Calculated properties

hybrid DFT (HSE06) run on VSiGe (space group #153) finished: lowest optical phonon at the zone centre (negative if imaginary) = 135.0 cm⁻¹
DFT-PBEsol run on Ga4AlP5 (space group #82) finished: lowest optical phonon at the zone centre (negative if imaginary) = 112.4 cm⁻¹, mean electronic relative permittivity = 10.11, long-wavelength refractive index (mean over directions) = 3.179, birefringence (extraordinary less ordinary index) = -0.002
hybrid DFT (HSE06) run on BaSrZn (space group #216) finished: lowest optical phonon at the zone centre (negative if imaginary) = 86.34 cm⁻¹
r²SCAN+D3(BJ) run on gray As (space group #166), under uniaxial strain of -2% in the [11-20] direction finished: lowest optical phonon at the zone centre (negative if imaginary) = 184.1 cm⁻¹